DFT results

| Formula | Space group | Method | Average Bader volume of Mn [Å³] | Average Bader volume of S [Å³] |
|---|---|---|---|---|
| Mn2S3 | P-31c | r2SCAN meta-GGA | 9.9 | 24.0 |